Simulation summary

| Formula | Symmetry | System | Method | Result |
|---|---|---|---|---|
| Pb5SnO6 | Pm, No. 6 | atomically thin sheet, 1 monolayer | rVV10 | mean distance to the nearest neighbour 2.301 Å; height between the outermost atoms 2.474 Å; lattice constant a 4.177 Å; lattice constant b 11.51 Å |
| ordered AlSe0.25S0.75 | P3m1, No. 156 | Pb substituting for Al (site 1 of 4), 1-in-16 replacement | PBE+D3(BJ) | lattice constant a 3.613 Å; lattice constant c 15.62 Å; mean distance from the doped site to its 4 nearest neighbours 2.923 Å; change in volume per atom -0.882 % |